DFT results

- Sc3InN4 (R-3m): revPBE energy of formation -1.41 eV/atom